DFT results

crystal, space group, case, theory, remark, result
AgLa2OP2, "C2/m, monoclinic", -, r2SCAN+SOC, "The undoped crystal's own electrons and holes change the coefficient by 10 μV/K or more up to 10¹⁹ per cm³ at 600 K and up to 10²⁰ at 900 K, and the second set's often at heavier doping and lower temperature too. Those values hang on the gap, and on giving electrons and holes the same relaxation time. r2SCAN usually makes a gap too narrow. HSE06 gives these bands a gap of 0.57 eV", undoped electrical conductivity over relaxation time at 300 K 0.0036 ×10¹⁸ per Ω m s; undoped electrical conductivity over relaxation time at 600 K 0.25 ×10¹⁸ per Ω m s; undoped electrical conductivity over relaxation time at 900 K 1.2 ×10¹⁸ per Ω m s
Sr3HoRhO6, R-3c, -, r²SCAN, -, phonon contribution to the Helmholtz free energy (T = 50 K) 54 meV/atom; phonon contribution to the Helmholtz free energy (T = 100 K) 52 meV/atom; phonon contribution to the Helmholtz free energy (T = 200 K) 41 meV/atom; phonon contribution to the Helmholtz free energy (T = 298 K) 21 meV/atom; phonon contribution to the Helmholtz free energy (T = 600 K) -78 meV/atom; phonon contribution to the Helmholtz free energy (T = 1000 K) -267 meV/atom
ordered W0.875Mo0.125Se2, "P-6m2, hexagonal", p-type carriers, r2SCAN+SOC, "The undoped crystal's own electrons and holes change the coefficient by 10 μV/K or more up to 10¹⁸ per cm³ at 900 K, and the second set's often at heavier doping and lower temperature too. Those values hang on the gap, and on giving electrons and holes the same relaxation time. r2SCAN usually makes a gap too narrow. HSE06 gives these bands a gap of 1.40 eV", max. power factor/τ (T = 300 K) 7.4 ×10¹⁰ W/(m K² s); max. power factor/τ (T = 600 K) 21 ×10¹⁰ W/(m K² s); max. power factor/τ (T = 900 K) 34 ×10¹⁰ W/(m K² s)
Ag2B2S3Se, "C2, monoclinic", electrons as charge carriers, r2SCAN+SOC, -, max. power factor/τ (T = 300 K) 5.8 ×10¹⁰ W/(m K² s); max. power factor/τ (T = 600 K) 22 ×10¹⁰ W/(m K² s); max. power factor/τ (T = 900 K) 38 ×10¹⁰ W/(m K² s)